Calculated properties

Compound  Case  Method  Remark  Dopant site energy relative to the mid-film position (negative = more stable) [eV per Al]
isolated slab with 6 metal-atom layers built from bulk ferroelectric Pca21 HfO2 in the (010) orientation  polar axis c, 2×1 cell, bare, doped with 2 Al for Hf and 1 O vacancy per 53 Å² cell, dopants in the second cation layer at the face with the higher vacuum level before doping  r2SCAN+rVV10  this method missed its lab check; the doped film is only metastable with the dopants in the middle  -0.179